Computed values

Within HSE06 hybrid DFT, monoclinic Hf1 Ta2 W8 [No. 12] is found to have a density of states within about 0.4 eV of the Fermi energy of 0.427 states/eV per atom.
hexagonal Mo3 Nb1 S2 Se6 [No. 187] was studied in GFN1-xTB (tight binding) (remark: doubtful: it relaxed to a cell whose proportions differ from the given one's by over 8%), where its density of states within about 0.4 eV of the Fermi energy equals 0.304 states/eV per atom.
Within TASK, Cr3NbZr2N6 [P3m1] (on the lattice of Cr3NbTi2N6) is found to have a density of states within about 0.4 eV of the Fermi energy of 0.217 states/eV per atom, a DOS spin polarization near EF of -13.64 % and a largest single-site spin moment (m_max) of 2.745 μ_B.
tetragonal Al2 Ti1 [No. 141] ((100) plane strained biaxially by -2.4%, remaining dimensions unchanged) was studied in r2SCAN meta-GGA, where its density of states within about 0.4 eV of the Fermi energy equals 0.395 states/eV per atom, its strain energy equals 17.77 meV per atom and its average of the two in-plane principal stresses (tension taken as positive) equals -7.690 GPa.
Within DFT-LDA, tetragonal In2 Pd1 Rh1 [No. 123] (P4/mmm starting geometry (form 1)) is found to have a density of states within about 0.4 eV of the Fermi energy of 0.435 states/eV per atom.
monoclinic Hf1 O8 Ta1 Ti2 [No. 12] (+1.5% equibiaxial strain in (001)) was studied in GGA-PBEsol, where its density of states within about 0.4 eV of the Fermi energy equals 0.473 states/eV per atom, its DOS spin polarization near EF equals 46.56 %, its largest single-site spin moment (m_max) equals 0.369 μ_B, its strain energy equals 4.596 meV per atom and its average of the two in-plane principal stresses (tension taken as positive) equals 4.603 GPa.
tetragonal Fe1 Mg1 Mn1 V1 [No. 129] was studied in GGA-PBEsol (remark: doubtful), where its density of states within about 0.4 eV of the Fermi energy equals 0.959 states/eV per atom, its DOS spin polarization near EF equals -55.20 %, its largest single-site spin moment (m_max) equals 1.585 μ_B and its ΔE vs. F-43m order equals -93.35 meV per atom.
monoclinic Ni1 Pt1 Te10 [No. 12] (+1% equibiaxial strain in (001)) was studied in r2SCAN meta-GGA, where its density of states within about 0.4 eV of the Fermi energy equals 0.390 states/eV per atom, its strain energy equals 1.629 meV per atom and its average of the two in-plane principal stresses (tension taken as positive) equals 0.838 GPa.
Within GGA-PBEsol, rhombohedral Co3 Ti1 [No. 166] is found to have a density of states within about 0.4 eV of the Fermi energy of 1.295 states/eV per atom, a DOS spin polarization near EF of -45.79 % and a largest single-site spin moment (m_max) of 1.032 μ_B.
Within GGA-PBEsol, tetragonal In5 Ni1 [No. 140] ((001) plane strained biaxially by +1.5%, remaining dimensions unchanged) is found to have a density of states within about 0.4 eV of the Fermi energy of 0.364 states/eV per atom, a strain energy of 3.429 meV per atom and an average of the two in-plane principal stresses (tension taken as positive) of 1.735 GPa.
Within DFT-LDA, monoclinic ordered Ge2.5Si1.5C3 [No. 8] (+2% equibiaxial strain in (001)) is found to have a density of states within about 0.4 eV of the Fermi energy of 0.080 states/eV per atom.
Within rMS-RPBEl, tetragonal ordered MnPt5As0.5P0.5 [No. 139] (spin-polarized, FM) is found to have a density of states within about 0.4 eV of the Fermi energy of 0.471 states/eV per atom, a DOS spin polarization near EF of 30.61 % and a largest single-site spin moment (m_max) of 4.112 μ_B.
Within HSEsol, orthorhombic Al3 As1 Sb2 [No. 63] is found to have a density of states within about 0.4 eV of the Fermi energy of 0.250 states/eV per atom.
orthorhombic O2 W1 [No. 60] was studied in HSE06 hybrid DFT, where its density of states within about 0.4 eV of the Fermi energy equals 0.118 states/eV per atom.
Within DFT-LDA, tetragonal Cr2 Mo1 Zn12 [No. 87] is found to have a density of states within about 0.4 eV of the Fermi energy of 0.520 states/eV per atom, a DOS spin polarization near EF of -11.97 % and a largest single-site spin moment (m_max) of 3.193 μ_B.
Within GGA-PBEsol, monoclinic Ni3 P4 Pd1 Ti2 Zr1 [No. 6] (-1.5% equibiaxial strain in (001)) is found to have a density of states within about 0.4 eV of the Fermi energy of 0.431 states/eV per atom, a strain energy of 6.180 meV per atom and an average of the two in-plane principal stresses (tension taken as positive) of -4.685 GPa.